Calculated properties

Within HSE06 hybrid DFT, RbBe2PH2 (Cmcm) is found to have a calculated smallest direct band-gap energy E_g,dir of 3.39 eV and a calculated E_g (with SOC) of 3.28 eV.
Ca2SnBr6 (R-3m) was studied in HSE06 hybrid DFT, where its calculated smallest direct band-gap energy E_g,dir equals 3.26 eV, its calculated E_g (with SOC) equals 2.97 eV and its calculated direct band gap with SOC equals 3.17 eV.